DFT results

titanium selenide TiSe2, slab model of the (001) surface, ~8 Å thick, outermost Se replaced by S by DFT-r2SCAN -> valence band maximum below the vacuum level 5.74 eV